Relaxed structures from a DFT study of F on O's site next to La on Zr's site in HfZrO4 (Pc); polar orthorhombic phase, Hf and Zr in alternate (001) planes, on the O site with 1 Hf and 2 Zr at a mean 2.11 Å

They can include metastable forms, forms that only their symmetry keeps from distorting, and reference structures, such as a clean host or a free molecule. Many lattices were held, and may come from another functional. Learned potentials proposed many of the starting structures, and made any amorphous part.

A supercell with the defect (1 F, 24 Hf, 1 La, 95 O and 23 Zr atoms, charge -1, net moment 1 μB), relaxed in HSE06:
144
Lattice="-5.2731 -10.1022 5.0861 -5.25 5.0511 -10.1482 5.2808 -5.0511 -10.1641" pbc="T T T"
Zr -0.122 -1.167 -17.774
O -1.374 -4.846 -16.527
O -1.401 0.189 -16.491
O -0.719 -2.194 -15.951
Hf -2.431 -6.174 -15.28
Hf 0.203 -3.85 -15.262
Hf -2.434 -1.177 -15.223
O -3.836 -5.194 -14.004
O -1.18 -4.731 -13.999
O -3.807 -0.169 -13.964
O -1.193 0.174 -13.95
F -4.693 -7.859 -13.517
O -1.866 -6.979 -13.524
O -4.541 -2.859 -13.424
O 0.735 -2.856 -13.445
O -1.925 -2.149 -13.399
Zr -0.14 -6.177 -12.733
Zr -2.775 -3.876 -12.704
Zr 2.477 -3.864 -12.705
Zr -0.142 -1.188 -12.68
Zr -2.768 1.183 -12.678
La -2.636 -8.845 -12.629
Zr -5.573 -6.104 -12.589
O -3.984 -5.209 -11.383
O 1.249 -5.234 -11.414
O 3.87 -4.872 -11.438
O -1.358 -4.85 -11.42
O -4.018 -0.164 -11.408
O -1.391 0.183 -11.406
O -4.08 -10.332 -11.328
O -1.258 -10.056 -11.303
O -0.792 -7.318 -10.968
O -6.017 -7.248 -10.873
O 1.91 -2.856 -10.908
O -3.328 -2.835 -10.873
O -0.696 -2.185 -10.857
O -3.345 2.201 -10.861
O -5.93 -2.132 -10.815
O -3.432 -7.852 -10.621
Hf 0.2 -8.945 -10.158
Hf 2.816 -6.23 -10.157
Hf 0.194 -3.874 -10.153
Hf -2.44 -11.306 -10.117
Hf -5.089 -8.931 -10.088
Hf -2.438 -6.189 -10.122
Hf -5.041 -3.854 -10.118
Hf -2.438 -1.17 -10.148
Hf -5.073 1.184 -10.142
O -3.821 -10.287 -8.851
O -1.195 -9.906 -8.85
O -3.822 -5.227 -8.855
O 1.437 -5.236 -8.897
O -1.186 -4.868 -8.887
O 4.062 -4.855 -8.914
O -3.824 -0.181 -8.892
O -6.462 0.193 -8.893
O -1.193 0.185 -8.889
O -6.447 -4.869 -8.838
O 0.706 -7.91 -8.368
O 3.343 -7.217 -8.367
O -1.915 -12.287 -8.343
O -7.199 -7.233 -8.346
O -1.921 -7.204 -8.309
O -4.54 -2.867 -8.312
O 0.688 -2.894 -8.345
O -7.196 -2.164 -8.329
O -1.924 -2.176 -8.34
O -4.568 2.157 -8.314
O -4.605 -7.964 -8.228
Zr -0.15 -11.284 -7.61
Zr -2.779 -8.909 -7.598
Zr 2.48 -8.901 -7.636
Zr -5.426 -6.242 -7.57
Zr -0.147 -6.236 -7.593
Zr -8.029 -3.867 -7.594
Zr -2.773 -3.865 -7.587
Zr 2.48 -3.862 -7.622
Zr -5.414 -1.176 -7.617
Zr -0.144 -1.189 -7.617
Zr -2.774 1.174 -7.606
O 1.228 -10.268 -6.37
O -9.309 -5.232 -6.378
O -4.03 -10.289 -6.323
O -1.397 -9.927 -6.327
O -4.037 -5.241 -6.313
O 1.227 -5.234 -6.332
O -6.688 -4.872 -6.305
O -1.401 -4.866 -6.323
O -4.031 -0.194 -6.336
O -1.399 0.158 -6.343
O -0.724 -12.315 -5.826
O -3.332 -7.917 -5.757
O 1.914 -7.897 -5.82
O -5.996 -7.268 -5.78
O -0.704 -7.239 -5.782
O -3.333 -2.863 -5.777
O 1.902 -2.841 -5.813
O -5.98 -2.201 -5.823
O -0.715 -2.196 -5.786
O -3.334 2.179 -5.785
O -8.626 -2.863 -5.728
Hf 0.139 -14.052 -5.174
Hf -2.454 -11.289 -5.083
Hf -5.073 -8.941 -5.075
Hf 0.189 -8.932 -5.073
Hf -5.065 -3.877 -5.069
Hf 0.194 -3.877 -5.077
Hf -2.444 -1.174 -5.08
Hf -7.711 -6.24 -5.032
Hf -2.429 -6.238 -5.042
O -9.205 -5.285 -3.875
O -6.329 -5.005 -3.85
O -3.859 -10.329 -3.812
O -1.26 -9.84 -3.828
O -3.776 -5.22 -3.797
O -1.173 -4.865 -3.807
O -3.839 -0.179 -3.817
O -1.202 0.176 -3.818
O -1.955 -12.33 -3.351
O -4.55 -7.959 -3.271
O -4.592 -2.875 -3.261
O 0.704 -2.875 -3.273
O -1.94 -2.169 -3.271
O -7.21 -7.229 -3.23
O -1.923 -7.21 -3.226
Zr -0.155 -1.202 -2.56
Zr -2.788 -8.958 -2.524
Zr -5.363 -6.29 -2.494
Zr -0.149 -6.235 -2.52
Zr -2.779 -3.866 -2.532
O -4.029 -10.284 -1.254
O -3.994 -5.239 -1.257
O -1.396 -4.836 -1.259
O -1.361 -9.755 -1.141
O -3.364 -7.888 -0.708
O -5.997 -7.328 -0.707
O -3.371 -2.848 -0.712
O -0.724 -2.185 -0.724
Hf -2.446 -11.266 0.006
Hf -5.07 -8.94 0.024
Hf -2.439 -6.222 -0.004
O -3.829 -10.283 1.265
O -3.84 -5.228 1.256
O -4.566 -7.934 1.836
